First-principles data

| Crystal | Space group | Case | Functional | Result |
|---|---|---|---|---|
| L12 TiAl3 | Pm-3m | Au substituting for Al, 1 in 24 | DFT (PBEsol) | N(E) within ~0.4 eV of EF 0.526 states/eV per atom |
| TaMnCoGa | F4̄3m | - | DFT (r2SCAN) | polycrystalline longitudinal elastic wave velocity vl 5.888 km s⁻¹; transverse elastic wave velocity in the polycrystal 3.345 km s⁻¹; θD^el 473.4 K |